DFT results

formula, space group, case, functional, result
Ag1 In1 Pd1 Rh1, No. 216, "palladium-site nickel, 1 in every 8 substituted", DFT-PBEsol, substitution energy 0.84 eV
As4 Ga7 P3, No. 160, "neutral vacant arsenic site (site 2 of 4), 42-atom supercell, referenced to the pure elements", DFT-PBEsol, formation energy 3.09 eV